DFT-r2SCAN predicts that AcLaLi4K2As4 [#12] has a m_h* (harmonic average over directions) of 0.395 m_e and a mixing enthalpy with respect to P-3m1 KLi2AcAs2 and P-3m1 KLi2LaAs2 of 3.117 meV per atom.
DFT-r2SCAN predicts that Cd5ZnNi4Pd2 [#139] has a theoretical density of 9.975 g cm⁻³, an average nearest-neighbour interatomic distance of 2.660 Å, a cell parameter a of 4.172 Å, a c lattice constant of 20.57 Å, a mean separation ⟨d⟩ between zinc and its 13 closest neighbors of 2.740 Å and a mean separation ⟨d⟩ between cadmium and its 13 closest neighbors of 2.836 Å.
DFT-PBEsol predicts that Nb4Ta2C3N3 [#156] has a frequency of the lowest Γ-point optical mode (negative values denote imaginary frequencies) of 67.10 cm^-1, a phonon-limited basal-plane resistivity at room temperature of 37.96 μΩ·cm, a phonon-induced electrical resistivity in the c direction at room temperature of 38.70 μΩ·cm, an electron-phonon coupling strength λ of 0.653 and an electronic mean free path ℓ at room temperature of 3.761 nm.
Experimentally, AlCu (body-centered orthorhombic) has a band gap of 0 eV (metallic, no gap). DFT (LDA) gives AlCu [#10] a calculated VBM–CBM gap of 0.00 eV.
MS-B86bl gives ZnCuRu [#129] a calculated VBM–CBM gap of 0.00 eV.
When CdTe (β, F-43m) at ambient pressure is measured, the band gap is 1.44 eV (300 K). DFT (LDA) gives zincblende CdTe (at 4 GPa) a calculated direct band gap of 0.865 eV.
HISS gives alpha-AuTi (+2.4% uniaxial strain along [001], other dimensions held) (remark: without LO-TO splitting) a highest Γ-point phonon frequency of 316 cm^-1.
DFT-PBEsol gives AlPt6Mg [#123] a heat of formation of -0.64 eV atom⁻¹.
DFT-PBEsol gives Cu3AuLi2 [#123] a frequency of the lowest Γ-point optical mode (negative values denote imaginary frequencies) of 94.48 cm^-1.
PET-OMat-S (machine-learned potential) gives Cs2YScS4 [P-3m1] an average volume per atom of 27.8 Å^3/atom.
BLYP gives InZnPtBa [#160] an average volume per atom of 28.3 Å^3/atom.
DFT (LDA) predicts that Zn2As [#129] has a D(E) averaged from about 0.2 eV below to about 0.2 eV above E_F of 0.324 states/eV per atom.
DFT-r2SCAN gives HfTi3Ir4 [Imm2] a heat of formation of -0.94 eV atom⁻¹.
As measured, unstrained In2O3 (cubic bixbyite, Ia-3) has an optical gap of 3.75 eV. GW (G0W0 from r2SCAN) gives bixbyite In2O3 [#206] (+2.4% biaxial strain in the (001) plane) a calculated VBM–CBM gap of 1.72 eV.
HISS predicts that PtN2 [#205] has a calculated VBM–CBM gap of 3.55 eV.
DFT (LDA) predicts that HfBaP2O8 [#164] has an average volume per atom of 14.4 Å^3/atom.
DFT-PBEsol predicts that PtZnF6 [R-3] (on the lattice of PtHgF6) (remark: doubtful: two programs disagree under PBEsol) has a linear birefringence (e-ray index minus o-ray index) of 0.068.
DFT (LDA) gives rock-salt LaSb [Fm-3m] a D(E) averaged from about 0.4 eV below to about 0.4 eV above E_F of 0.200 states/eV per atom.
WC gives Ca3Sr5N4Se [#8] (remark: doubtful: it includes the strain energy of another functional's geometry) a heat of formation of -1.10 eV atom⁻¹.
DFT-PBEsol predicts that AlReNb6 [#200] has a bulk modulus K of 202 GPa.
DFT-r2SCAN predicts that Al2Fe7 [#164] has a heat of formation of -0.16 eV atom⁻¹.
PBEsol+D3(BJ) predicts that AlGa2P2As [#156] has a c13 of 46.28 GPa, a c33 of 167.5 GPa, a c44 of 40.56 GPa, a Poisson's ratio from the Hill-averaged bulk and shear moduli of 0.273, a Vickers hardness (empirical model) of 6.995 GPa and a longitudinal sound velocity v_l (polycrystalline) of 6.066 km/s.
DFT-PBEsol gives InPdBaSi2 [#107] (remark: without LO-TO splitting) a highest Γ-point phonon frequency of 279 cm^-1.
DFT-r2SCAN gives SnAuAg4 [#5] an average volume per atom of 18.3 Å^3/atom.